Formula, Space group, System, Functional, Remark, Result
CsLiHfSe3, "Cmcm, orthorhombic", -, r²SCAN+rVV10, -, theoretical band gap Eg 1.4 eV
NaBaSnTaO6, "F-43m, cubic", "ion: Cu, by: interstitial, directions: 1", "HSE06 (on a learned potential's structures, which DFT didn't relax again where its forces were small, with any size correction from that potential's own relaxations, and in HSE06's lattice)", here with no correction for the supercell's size, HSE06 migration barrier of interstitial Cu along the lowest-energy path 2.86 eV
RhPdZnIn, F-43m, (110) surface, r²SCAN, "on (110), next to Pd and Rh", "E_ads(dissociated H2, adjacent fragments, r2SCAN) -0.78 eV"
Zr2Ru3OsSi2, Pn-3m, -, DD-RSH-CAM with spin-orbit coupling, -, theoretical band gap Eg 0.7 eV
LaHf2TaC2N2, "R-3m, rhombohedral", -, r²SCAN, -, area-averaged γ of the equilibrium crystal shape (ECS) 1.43 J/m²; Wulff area fraction of the main facet family 54 %; Wulff shape flatness 1.1; elongation of the Wulff polyhedron 1; ECS sphericity 0.86; ΔEf (5 nm particle) -1.171 eV/atom
MoTc2Si, "Fm-3m, cubic", -, r²SCAN, -, magnetic moment per atom 0.0 μ_B/atom
Ba2LuScH2O4, "C2, monoclinic", -, r²SCAN, -, crystallographic density Dx 6.20 g/cm^3; cohesive energy 5.55 eV/atom
Sr6Zr2SnO10S2, "P-1, triclinic", -, r²SCAN, -, magnetic moment per atom 0.0 μ_B/atom
La4Si4O5N6, "P213, cubic", -, r²SCAN, -, formation energy per atom -2.2 eV/atom
BaHgO2, "P63/mcm, hexagonal", -, r²SCAN+rVV10, -, modulus of elasticity in shear 19 GPa; elastic modulus 51 GPa
Mg15Be3Al2, P-6m2, -, r²SCAN, -, crystallographic density Dx 1.86 g/cm^3; energy above the lowest-energy combination of other phases 160 meV per atom; cohesive energy 2.06 eV/atom; density of states at the Fermi level 0.36 per eV per atom
NaZn7Ge8As15Se, "P1, triclinic", -, r²SCAN, -, magnetic moment per atom 0.0 μ_B/atom
Pd3PtAs8, "R-3, rhombohedral", -, r²SCAN+rVV10, -, crystallographic density Dx 8.56 g/cm^3; energy above the lowest-energy combination of other phases 0 meV per atom; cohesive energy 4.08 eV/atom; density of states at the Fermi level 0.07 per eV per atom
CsRb(SH)(SeH), "P2/c, monoclinic", -, r²SCAN+rVV10, -, volume per atom 25 Å³/atom
Sr9Ta5TeO24, "P1, triclinic", -, HSE06, -, formation energy per atom -2.9 eV/atom
CuInSnS4, "Imma, orthorhombic", -, r²SCAN, -, modulus of elasticity in shear 36 GPa; elastic modulus 93 GPa